Q: What does HSE06 give for interstitial oxygen near the interface of an Al$_{2}$O$_{3}$ layer on Ga-terminated GaAs(001) (8.1 Å into the GaAs from interface 2, the lower cation-terminated (001) face of GaAs against Al2O3, bonded to 1 As + 1 Ga at charge 0, bonded to 4 Ga at charge -2) (remark: one site in one model; this method missed its lab check)?
A: The effective correlation energy U (negative for negative-U behavior), charge state -1 is -2.01 eV.

Q: What does TASK give for In_Si near the a-SiO$_{2}$/a-InGaZnO$_{4}$ interface (d = 5.8 Å from interface 2 into a-SiO$_{2}$, local coordination 4 × O) (remark: one site in one model; involves a charge at which the stack's own anions bond to each other; not converged with the cell's size; the same calculation in HSE06 missed its lab check)?
A: The effective correlation energy U (negative for negative-U behavior), charge state +1 is 0.88 eV and the effective correlation energy U (negative for negative-U behavior), charge state 0 is -1.12 eV.